Simulation summary

crystal, space group, method, volume [Å³ per atom]
BaSr2As2, P-3m1, DFT (r2SCAN), 36.5